| formula | case | functional | remark | thermodynamic charge transition level ε(+2/0) above the valence-band maximum of bixbyite In2O3 [eV] |
|---|---|---|---|---|
| interstitial O near the interface of amorphous Al2O3 on bixbyite In2O3(001) | 0.0 Å into the amorphous Al2O3 from interface 2, bonded to 1 Al + 1 In + 1 O at charge +2, bonded to 4 In at charge -2 | HISS | one site in one model; not converged with the cell's size; the same calculation in HSE06 missed its lab check | 1.84 |